With PBEsol, we obtain for the Ta₅W₆Mo (001) surface (space group Immm) (20.3 Å film) a surface formation energy of 3.2 J m-2. Calculations on the (001) surface of Au5In2 (space group C2/c) (11.3 Å film) with PBEsol yield an E_vac − E_F of 4.5 eV. With r2SCAN, we obtain for SrSnS₂ (space group P2₁/m) (remark: without LO-TO splitting) an ω_max(Γ) of 251 cm^-1. Calculations on a film, in (100) orientation, of BaAuNiSn₂ (about 9 Å thick (on the ordered crystal's own axes), with Si for the outermost Sn) with r2SCAN yield an electronic density of states near the Fermi level (within about 0.2 eV) of 0.671 states/eV per atom.